Computed values

r2SCAN+rVV10 gives Sr$_2$ZnP$_2$ (Ibam) a one-dimensional rms displacement of Sr atoms at 298 K of 0.101 Å, a one-dimensional rms displacement of Zn atoms at 298 K of 0.099 Å and a one-dimensional rms displacement of P atoms at 298 K of 0.094 Å. r2SCAN+U predicts that Ni(VO)$_2$(PO$_4$)$_2$ (P2$_1$/c) has a one-dimensional rms displacement of Ni atoms at 298 K of 0.071 Å, a one-dimensional rms displacement of V atoms at 298 K of 0.063 Å, a one-dimensional rms displacement of P atoms at 298 K of 0.061 Å and a one-dimensional rms displacement of O atoms at 298 K of 0.086 Å. r2SCAN+U predicts that Y$_2$NiCoO$_6$ (P2$_1$/c) has a one-dimensional rms displacement of Y atoms at 298 K of 0.066 Å, a one-dimensional rms displacement of Ni atoms at 298 K of 0.061 Å, a one-dimensional rms displacement of Co atoms at 298 K of 0.054 Å and a one-dimensional rms displacement of O atoms at 298 K of 0.074 Å. DFT-r2SCAN gives KBi$_2$CuS$_4$ (Cmc2$_1$) a one-dimensional rms displacement of K atoms at 298 K of 0.153 Å, a one-dimensional rms displacement of Bi atoms at 298 K of 0.118 Å, a one-dimensional rms displacement of Cu atoms at 298 K of 0.153 Å and a one-dimensional rms displacement of S atoms at 298 K of 0.121 Å.